DFT results

crystal	system	method	remark	result
bare Cu(111)	tetrakis(dimethylamido)hafnium adsorbed on a full inhibitor layer of benzenethiol (bound by PhSH → C6H5S* + ½ H2; 5.4 per nm²), 1.48 nm² cell, gas at 10 Pa	transition-state theory on rev-vdW-DF2//r2SCAN+rVV10	not checked against measurements; with estimated vibrations	log10 θ_eq of the intact molecule at 250 °C, neglecting reactions -10.3
clean ruthenium (0001) surface	RuO4 adsorbed on a full inhibitor layer of benzotriazole (bound by benzotriazole → C6H5N3*; 1.9 per nm²), less one molecule per cell,, 10 Pa gas pressure, 1.57 nm² cell	transition-state theory on r2SCAN+rVV10	not checked against measurements; with estimated vibrations	log10 θ_eq of the intact molecule at 250 °C, neglecting reactions 0.0
Si0.5Ge0.5(100)-(2×1), with one Cl on each dimer atom	SiHCl3 adsorbed, 1.22 nm² cell, gas at 10 Pa	transition-state theory on r2SCAN+rVV10	not checked against measurements; one random arrangement of the alloy	log10 θ_eq of the intact molecule at 250 °C, neglecting reactions -10.1
bare W(110)	HfCl4 adsorbed on a full inhibitor layer of 1,3-diisopropylimidazol-2-ylidene (bound by IiPr → C9H15N2* + ½ H2; 1.3 per nm²), 1.48 nm² cell, gas at 10 Pa	transition-state theory on optB88-vdW//r2SCAN+rVV10	not checked against measurements; with estimated vibrations	log10 θ_eq of the intact molecule at 250 °C, neglecting reactions 0.0
methyl-terminated amorphous SiO2 with residual OH (2.8 Si-CH3 and 1.4 OH per nm²), a model of SiOCH	tricarbonyl(2,3-dimethylbutadiene)ruthenium adsorbed on a full inhibitor layer of (dimethylamino)trimethylsilane (bound by SiMe3(NMe2) + H* → SiC3H9* + C2H7N; 0.7 per nm²), 10 Pa gas pressure, 1.45 nm² cell	transition-state theory on optB88-vdW//r2SCAN+rVV10	not checked against measurements; one patch of a glass that a learned potential made; the slab may have a lower form; with estimated vibrations	log10 θ_eq of the intact molecule at 250 °C, neglecting reactions -7.8
TiN(111), with a full layer of F in the places of the next N	butanethiol adsorbed, 0.93 nm² cell, gas at 10 Pa	transition-state theory on rev-vdW-DF2//r2SCAN+rVV10	not checked against measurements	log10 θ_eq of the intact molecule at 250 °C, neglecting reactions -9.8
bare Pt(111)	tetrakis(dimethylamido)hafnium adsorbed on a full inhibitor layer of aniline (bound by aniline → aniline*; 1.8 per nm²), less one molecule per cell,, 1.67 nm² cell, gas at 10 Pa	transition-state theory on optB88-vdW//r2SCAN+rVV10	not checked against measurements; with estimated vibrations	log10 θ_eq of the intact molecule at 250 °C, neglecting reactions 0.0
amorphous HfO2 with 6.7 OH per nm²	phenylphosphonic acid adsorbed, 1.19 nm² cell, gas at 10 Pa	transition-state theory on ωB97M-V//r2SCAN+rVV10	not checked against measurements; one patch of a glass that a learned potential made	log10 θ_eq of the intact molecule at 250 °C, neglecting reactions 0.0
clean molybdenum (110) surface	bis(ethylcyclopentadienyl)ruthenium adsorbed on a full inhibitor layer of (dimethylamino)trimethylsilane (bound by SiMe3(NMe2) → SiC5H14N* + ½ H2; 2.0 per nm²), less one molecule per cell,, 10 Pa gas pressure, 1.54 nm² cell	transition-state theory on optB88-vdW//r2SCAN+rVV10	not checked against measurements; with estimated vibrations	log10 θ_eq of the intact molecule at 250 °C, neglecting reactions 0.0
a-MoO3 surface (4.1 OH nm⁻²) representing the native oxide of molybdenum	MoCl5 adsorbed on a full inhibitor layer of butanethiol (bound by BuSH + OH* → C4H9S* + H2O; 4.1 per nm²), 10 Pa gas pressure, 1.46 nm² cell	transition-state theory on r2SCAN+rVV10	not checked against measurements; one patch of a glass that a learned potential made; with estimated vibrations	log10 θ_eq of the intact molecule at 400 °C, neglecting reactions -8.0
a-Si3N4 with 4.3 NH2/nm² and 4.3 NH/nm²	bis(ethylcyclopentadienyl)ruthenium adsorbed on a full inhibitor layer of acetylacetone (enol) (bound by Hacac + NH2* → C5H7O2* + NH3; 3.4 per nm²), less one molecule per cell,, 10 Pa gas pressure, 1.16 nm² cell	transition-state theory on HSE06-D3(BJ)//r2SCAN+rVV10	not checked against measurements; one patch of a glass that a learned potential made; the slab has a lower form; with estimated vibrations	log10 θ_eq of the intact molecule at 250 °C, neglecting reactions -7.0
dimerized Si(100)-(2×1) surface saturated with one H atom per dimer atom	bis(2,4-dimethylpentadienyl)ruthenium adsorbed, 10 Pa gas pressure, 1.18 nm² cell	transition-state theory on HSE06-D3(BJ)//r2SCAN+rVV10	not checked against measurements; crowded by its periodic images	log10 θ_eq of the intact molecule at 250 °C, neglecting reactions -7.3
amorphous InGaZnO4 with 6.9 OH/nm²	HfCl4 adsorbed on a full inhibitor layer of aniline (bound by aniline + OH* → C6H6N* + H2O; 4.3 per nm²), 10 Pa gas pressure, 1.16 nm² cell	transition-state theory on optB88-vdW//r2SCAN+rVV10	not checked against measurements; one patch of a glass that a learned potential made; the slab has a lower form; with estimated vibrations	log10 θ_eq of the intact molecule at 250 °C, neglecting reactions -7.0
amorphous Si2N2O slab bearing NH2 (1.7 nm⁻²), OH (3.4 nm⁻²) and NH (3.4 nm⁻²)	SiCl4 adsorbed, 10 Pa gas pressure, 1.18 nm² cell	transition-state theory on rev-vdW-DF2//r2SCAN+rVV10	not checked against measurements; one patch of a glass that a learned potential made; the slab has a lower form	log10 θ_eq of the intact molecule at 250 °C, neglecting reactions -8.8
amorphous Al2O3 with 7.2 OH/nm²	MoOF4 adsorbed on a full inhibitor layer of acetylacetone (enol) (bound by Hacac + OH* → C5H7O2* + H2O; 3.6 per nm²), less one molecule per cell,, 10 Pa gas pressure, 1.11 nm² cell	transition-state theory on HSE06-D3(BJ)//r2SCAN+rVV10	not checked against measurements; one patch of a glass that a learned potential made; the slab has a lower form; with estimated vibrations	log10 θ_eq of the intact molecule at 400 °C, neglecting reactions -5.7
amorphous Ta2O5 with 4.7 OH/nm²	MoO2Cl2 adsorbed, 10 Pa gas pressure, 1.27 nm² cell	transition-state theory on optB88-vdW//r2SCAN+rVV10	not checked against measurements; includes a surface proton's move; one patch of a glass that a learned potential made; the slab has a lower form	log10 θ_eq of the intact molecule at 250 °C, neglecting reactions -0.1
hydroxylated monoclinic ZrO2(-111), with 4.5 bridging OH per nm²	bis(ethylcyclopentadienyl)ruthenium adsorbed on a full inhibitor layer of acetylacetone (enol) (bound by Hacac + OH* → C5H7O2* + H2O; 3.0 per nm²), 1.33 nm² cell, gas at 10 Pa	transition-state theory on optB88-vdW//r2SCAN+rVV10	not checked against measurements; with estimated vibrations	log10 θ_eq of the intact molecule at 250 °C, neglecting reactions -6.7